Calculations on the reaction Zr* + 4 F* + 4 SiCl4(g) → Zr vacancy + ZrCl4(g) + 4 SiFCl3(g) at a top Zr atom (originally bonded to 6 F) on β-ZrF4(100) (1.54 nm² cell) with RPBE//r2SCAN+rVV10 (remark: r2SCAN+rVV10 missed its lab check on which materials etch) yield an overall reaction energy per atom removed of -0.23 eV.

Calculations on the reaction Al* + 3 F* + SiCl4(g) → Al vacancy + AlF2Cl(g) + SiFCl3(g) at a top Al atom (originally bonded to 5 F) on α-AlF3(01-12) at its fivefold site (1.92 nm² cell) with RPBE//r2SCAN+rVV10 (remark: r2SCAN+rVV10 missed its lab check on which materials etch) yield an overall reaction energy per atom removed of 2.97 eV.

With ωB97M-V//r2SCAN+rVV10, we obtain for the reaction Hf* + 4 F* + 2 HBr(g) → Hf vacancy + HfF2Br2(g) + 2 HF(g) at a top Hf atom (originally bonded to 6 F) on amorphous HfOF2 (1.39 nm² cell) (remark: r2SCAN+rVV10 missed its lab check on which materials etch; one site of one small amorphous model) an overall reaction energy per atom removed of 3.43 eV.

Calculations on the reaction Hf* + 4 F* + CH4(g) → Hf vacancy + HfF3(CH3)(g) + HF(g) at a top Hf atom (originally bonded to already come out onto the surface, 6.3 Å from its site, and has 6 F) on F-covered monoclinic HfO2(-111), 18.3 F atoms/nm² (on a reconstructed surface, cell area 1.31 nm²) with RPBE//r2SCAN+rVV10 (remark: r2SCAN+rVV10 missed its lab check on which materials etch; the surface has many rebuilt forms, and lower ones may exist; the surface is metastable, as it has a lower form) yield an overall reaction energy per atom removed of 3.24 eV.

With HSE06-D3(BJ)//r2SCAN+rVV10, we obtain for the etch reaction ZnO(s) + 2 HCl(g) + 2 CH3CN(g) → ZnCl2(CH3CN)2(g) + H2O(g) of bulk ZnO in P63mc (remark: only r2SCAN+rVV10 has a lab check's verdict) an overall reaction energy per atom removed of -1.14 eV.

With ωB97M-V//r2SCAN+rVV10, we obtain for the reaction Al* + 3 F* + SiBr4(g) → Al vacancy + AlF2Br(g) + SiFBr3(g) at a top Al atom (originally bonded to 2 O and 2 F) on amorphous Al2O3 with 7.2 F per nm² (1.11 nm² cell) (remark: r2SCAN+rVV10 missed its lab check on which materials etch; one patch of a glass that a learned potential made; the surface is metastable, as it has a lower form) an overall reaction energy per atom removed of 2.83 eV.

Calculations on the reaction Hf* + 4 F* + 4 Sn(acac)2(g) → Hf vacancy + Hf(acac)4(g) + 4 SnF(acac)(g) at a top Hf atom (originally bonded to 6 F) on amorphous HfF4 (in-plane supercell area: 1.39 nm2) with ωB97M-V//r2SCAN+rVV10 (remark: r2SCAN+rVV10 missed its lab check on which materials etch; one site of one small amorphous model) yield an overall reaction energy per atom removed of 2.02 eV.

Calculations on the reaction Mn* + 2 Cl* + 2 PMe3(g) → Mn vacancy + MnCl2(PMe3)2(g) at a top Mn atom (originally bonded to 5 Cl) on MnCl2 (10-14) surface (in-plane supercell area: 1.58 nm2) with RPBE//r2SCAN+rVV10 (remark: not checked against measurements) yield an overall reaction energy per atom removed of -0.38 eV.

With RPBE//r2SCAN+rVV10, we obtain for the etch reaction LaCl3(s) + PMe3(g) → LaCl3(PMe3)(g) of LaCl3 (bulk) in P63/m (remark: only r2SCAN+rVV10 has a lab check's verdict) an overall reaction energy per atom removed of 0.67 eV.

Calculations on the etch reaction ZnF2(s) + CO(g) → ZnF2(CO)(g) of ZnF2 (bulk) in P42/mnm with RPBE//r2SCAN+rVV10 (remark: only r2SCAN+rVV10 has a lab check's verdict) yield an overall reaction energy per atom removed of 1.19 eV.

With r2SCAN+rVV10, we obtain for the reaction In* + 3 F* + 3 HBr(g) → In vacancy + InBr3(g) + 3 HF(g) at a top In atom (originally bonded to 6 F) on InF3(01-12) (1.17 nm² cell) (remark: this method missed its lab check on which materials etch) an overall reaction energy per atom removed of 2.57 eV.

With RPBE//r2SCAN+rVV10, we obtain for the reaction La* + 3 F* + NH3(g) → La vacancy + LaF3(NH3)(g) at a top La atom (originally bonded to 9 F) on LaF3 (0001) surface (in-plane supercell area: 1.33 nm2) (remark: not checked against measurements) an overall reaction energy per atom removed of 2.32 eV.

Calculations on the etch reaction MgF2(s) + 2 HNMe2(g) → Mg(NMe2)2(g) + 2 HF(g) of MgF2 (bulk) in P42/mnm with rev-vdW-DF2//r2SCAN+rVV10 (remark: only r2SCAN+rVV10 has a lab check's verdict) yield an overall reaction energy per atom removed of 6.63 eV.

Calculations on the reaction Mg* + 2 Cl* + NMe3(g) → Mg vacancy + MgCl2(NMe3)(g) at a top Mg atom (originally bonded to 5 Cl) on MgCl2 (10-14) surface (in-plane supercell area: 1.56 nm2) with rev-vdW-DF2//r2SCAN+rVV10 (remark: not checked against measurements) yield an overall reaction energy per atom removed of 1.79 eV.

Calculations on the reaction Co* + 2 HCl(g) + CO(g) → CoCl2(CO)(g) + H2(g) at the added Co atom (originally bonded to 3 Co) on Co(0001) with one atom added on the surface (in-plane supercell area: 1.31 nm2) with r2SCAN+rVV10 (remark: not checked against measurements; another spin state is close in energy) yield an overall reaction energy per atom removed of -0.73 eV.

Calculations on the reaction Hf* + 4 F* + 4 Si(CH3)3(OCH3)(g) → Hf vacancy + Hf(OCH3)4(g) + 4 SiF(CH3)3(g) at a top Hf atom (originally bonded to already come out onto the surface, 6.3 Å from its site, and has 6 F) on F-covered monoclinic HfO2(-111), 18.3 F atoms/nm² (on a reconstructed surface, cell area 1.31 nm²) with RPBE//r2SCAN+rVV10 (remark: r2SCAN+rVV10 missed its lab check on which materials etch; the surface has many rebuilt forms, and lower ones may exist; the surface is metastable, as it has a lower form) yield an overall reaction energy per atom removed of 0.68 eV.

With ωB97M-V//r2SCAN+rVV10, we obtain for the etch reaction 1/2 In2O3(s) + 3 HCl(g) + 2 pyridine(g) → InCl3(py)2(g) + 1.5 H2O(g) (py = pyridine) of In2O3 (bulk) in Ia-3 (remark: only r2SCAN+rVV10 has a lab check's verdict) an overall reaction energy per atom removed of -2.49 eV.

Calculations on the reaction Sn* + 4 F* + SiCl4(g) → Sn vacancy + SnF3Cl(g) + SiFCl3(g) at a top Sn atom (originally bonded to 6 F) on SnF4 (001) surface (in-plane supercell area: 1.65 nm2) with r2SCAN+rVV10 (remark: this method missed its lab check on which materials etch) yield an overall reaction energy per atom removed of 3.60 eV.

Calculations on the reaction Sr* + 2 F* + 2 Hacac(g) → Sr vacancy + Sr(acac)2(g) + 2 HF(g) at a top Sr atom (originally bonded to 7 F) on SrF2 (111) surface (in-plane supercell area: 1.29 nm2) with RPBE//r2SCAN+rVV10 (remark: r2SCAN+rVV10 missed its lab check on which materials etch) yield an overall reaction energy per atom removed of 4.34 eV.

Calculations on the reaction Zr* + 4 F* + 3 HBr(g) → Zr vacancy + ZrFBr3(g) + 3 HF(g) at a top Zr atom (originally bonded to 6 F) on β-ZrF4 (-111) surface (in-plane supercell area: 1.80 nm2) with r2SCAN+rVV10 (remark: this method missed its lab check on which materials etch) yield an overall reaction energy per atom removed of 3.27 eV.

With RPBE//r2SCAN+rVV10, we obtain for the reaction Ti* + 4 CH3OH(g) → Ti vacancy holding 4 H + Ti(OCH3)4(g) at a top Ti atom (originally bonded to 5 O) on bare anatase TiO2(101) (1.55 nm² cell) (remark: r2SCAN+rVV10 missed its lab check on which materials etch) an overall reaction energy per atom removed of -0.32 eV.

Calculations on the reaction Zr* + 4 F* + THF(g) → Zr vacancy + ZrF4(THF)(g) at a top Zr atom (originally bonded to already come out onto the surface, 6.4 Å from its site, and has 6 F) on F-covered monoclinic ZrO2(-111), 18.0 F atoms/nm² (on a reconstructed surface, cell area 1.33 nm²) with RPBE//r2SCAN+rVV10 (remark: not checked against measurements; the surface has many rebuilt forms, and lower ones may exist; the surface is metastable, as it has a lower form) yield an overall reaction energy per atom removed of 0.42 eV.

With r2SCAN+rVV10, we obtain for the etch reaction CoO(s) + 2 HCOOH(g) → Co(HCOO)2(g) + H2O(g) of bulk CoO in Fm-3m an overall reaction energy per atom removed of 1.12 eV.

With ωB97M-V//r2SCAN+rVV10, we obtain for the reaction Ni* + 2 Cl* + Hacac(g) → Ni vacancy + NiCl(acac)(g) + HCl(g) at a top Ni atom (originally bonded to 5 Cl) on NiCl2(10-14) (1.44 nm² cell) (remark: r2SCAN+rVV10 missed its lab check on which materials etch) an overall reaction energy per atom removed of 3.12 eV.